With r²SCAN+rVV10, we obtain for Tl₅AsSe [P2₁/m] an average Bader charge of Tl of 0.32 e, an average Bader charge of As of -0.73 e and an average Bader charge of Se of -0.86 e. With r²SCAN, we obtain for TiHf₃Sc₄N₈ [R3̄m] an average Bader charge of Sc of 1.79 e, an average Bader charge of Hf of 2.18 e, an average Bader charge of Ti of 1.82 e and an average Bader charge of N of -1.94 e. With r²SCAN, we obtain for ordered Hf₀.₅Zr₀.₅N [R3̄m] an average Bader charge of Hf of 2.12 e, an average Bader charge of Zr of 1.88 e and an average Bader charge of N of -2.00 e. Calculations on Zn₃V₄Ta₂N₃ [C2/c] with r²SCAN yield an average Bader charge of Ta of 1.16 e, an average Bader charge of V of 1.14 e, an average Bader charge of Zn of -0.56 e and an average Bader charge of N of -1.74 e. Calculations on Y5TaN6 [C2/m] with r²SCAN yield an average Bader charge of Y of 1.86 e, an average Bader charge of Ta of 2.34 e and an average Bader charge of N of -1.94 e. With r²SCAN, we obtain for Ag₄PdSr [F4̄3m] an average Bader charge of Sr of 1.39 e, an average Bader charge of Pd of -0.55 e and an average Bader charge of Ag of -0.21 e. With r²SCAN+rVV10, we obtain for MoTa₄S₁₀ [Cm] an average Bader charge of Ta of 1.88 e, an average Bader charge of Mo of 1.25 e and an average Bader charge of S of -0.88 e. With r²SCAN+U, we obtain for Fe3O4F2 [C2/m] an average Bader charge of Fe of 2.00 e, an average Bader charge of O of -1.11 e and an average Bader charge of F of -0.78 e.